[r²SCAN+rVV10] CdGa4Sb4S (R3m, No. 160): effective mass of electrons in the (001) plane = 0.066 m0, electron effective mass m_e* along the c direction = 0.080 m0
[r2SCAN meta-GGA] Sr2YAgS4 (P2/m, No. 10): conduction-band effective mass along b = 0.33 m0, m_e* along [101] = 0.38 m0, m_e* along [10−1] = 7.8 m0
[r²SCAN+rVV10] CsAsSe2 (Pbca): effective mass of electrons along the crystallographic a axis = 0.56 m0, conduction-band effective mass along b = 0.67 m0, electron effective mass m_e* along the c direction = 17 m0
[r2SCAN meta-GGA] dysprosium(III) iodate (P21/c, No. 14): electron effective mass in a direction tilted 4 degrees from the a axis = 1.2 m0, conduction-band effective mass along b = 2.5 m0, m_e* (4° from c*) = 6.2 m0
[r2SCAN meta-GGA] Ba2YTaO6 (C2/m): conduction-band effective mass along b = 0.58 m0, electron effective mass m_e* along the c direction = 0.61 m0, effective electron mass along a* = 1.2 m0
[r²SCAN+U] Mg5CoO6 (C2/m, No. 12): conduction-band effective mass along b = 16 m0, effective mass of electrons along the crystallographic a axis = 17 m0
[r²SCAN+U] MoSi2O6 (C2/c, No. 15): m_e* (5° from [001]) = 5.5 m0, conduction-band effective mass along b = 9.8 m0, conduction-band effective mass 5° off the bc-plane normal = 45 m0
[r²SCAN+rVV10] Ba6TeSe2S3 (C2/m, No. 12): conduction-band effective mass along b = 0.42 m0, m_e* (17° from c*) = 0.43 m0, electron effective mass in a direction tilted 17 degrees from the a axis = 0.44 m0
[r2SCAN meta-GGA] Cu3TaSe3S (R3m, No. 160): effective mass of electrons in the (001) plane = 1.1 m0, electron effective mass m_e* along the c direction = 1.2 m0
[r²SCAN+rVV10] Gd2SiI2 (P-3m1, No. 164): effective mass of electrons in the (001) plane = 0.27 m0, electron effective mass m_e* along the c direction = 1.4 m0
[r²SCAN+rVV10] C4H6N6O3 (C2/c, No. 15): electron effective mass in a direction tilted 11 degrees from the a axis = 22 m0, conduction-band effective mass along b = 34 m0
[r2SCAN meta-GGA] La2BiCuS5 (Pnma): conduction-band effective mass along b = 0.82 m0, electron effective mass m_e* along the c direction = 3.4 m0, effective mass of electrons along the crystallographic a axis = 3.6 m0